When O-site vacancy in 1:5 Ga:Zn amorphous oxide (cation atomic ratio) (simulation cell of 150 atoms, sample ID 5) is calculated with r2SCAN + transition-state theory (remark: a learned potential made the glass; not checked against measurements), the log10 diffusion coefficient (cm²/s) of the defect with charge +2 at T = 100 °C is -20.6, the log10 diffusion coefficient (cm²/s) of the defect with charge +2 at T = 200 °C is -16.6, the log10 diffusion coefficient (cm²/s) of the defect with charge +2 at T = 300 °C is -13.9 and the log10 diffusion coefficient (cm²/s) of the defect with charge +2 at T = 400 °C is -12.1.

When amorphous gallium zinc oxide (Ga:Zn = 2:1 in atomic ratio) with interstitial hydrogen (simulation cell of 168 atoms, sample ID 6) is calculated with HISS + transition-state theory with r2SCAN prefactors (remark: a learned potential made the glass; the activation energy is too high, to judge by measurements), the log10 D (cm²/s) at 100 °C, E_F at the CBM, with trapping in charge state -1 is -22.6, the log10 D (cm²/s) at 200 °C, E_F at the CBM, with trapping in charge state -1 is -18.1, the log10 D (cm²/s) at 300 °C, E_F at the CBM, with trapping in charge state -1 is -15.2 and the log10 D (cm²/s) at 400 °C, E_F at the CBM, with trapping in charge state -1 is -13.1.

We ran r2SCAN + transition-state theory on interstitial H in amorphous In-Ga-Zn oxide (In:Ga:Zn = 3:1:1) (168-atom sample no. 5) (remark: a learned potential made the glass; the activation energy is too high, to judge by measurements) and found that its log10 diffusion coefficient (cm²/s) of the defect with charge +1 at T = 100 °C is -17.8, its log10 diffusion coefficient (cm²/s) of the defect with charge +1 at T = 200 °C is -14.1, its log10 diffusion coefficient (cm²/s) of the defect with charge +1 at T = 300 °C is -11.8 and its log10 diffusion coefficient (cm²/s) of the defect with charge +1 at T = 400 °C is -10.2.

We ran HISS + transition-state theory with r2SCAN prefactors on O-site vacancy in 5:1 In:Zn amorphous oxide (cation atomic ratio) (simulation cell of 174 atoms, sample ID 1) (remark: a learned potential made the glass; not checked against measurements) and found that its log10 D (cm²/s) at 100 °C, E_F at the CBM, with trapping in charge state 0 is -17.5, its log10 D (cm²/s) at 200 °C, E_F at the CBM, with trapping in charge state 0 is -14.1, its log10 D (cm²/s) at 300 °C, E_F at the CBM, with trapping in charge state 0 is -11.9 and its log10 D (cm²/s) at 400 °C, E_F at the CBM, with trapping in charge state 0 is -10.4.